Computed values

Compound  Space group  System  Functional  Magnetic moment per atom [Bohr magnetons per atom]  lab value
Cu2Sb-type MnAlGe  P4/nmm, No. 129  +2% axial strain along [001] at fixed cross-section  r²SCAN  0.81  unstrained MnAlGe (Cu2Sb type, P4/nmm): saturation moment per atom = 0.567 μB (spontaneous moment)